DFT results

| Crystal | Space group | Case | Method | Remark | Average DOS within approximately ±0.4 eV of the Fermi level [states/eV per atom] |
|---|---|---|---|---|---|
| rhombohedral CuCo3TaTi | R3m | Hf replacing Ti, 1 out of 4 | HSE12 | doubtful: the cells may differ in a second way, such as a distortion that only some of them made, so their differences needn't come from the stated change | 0.448 |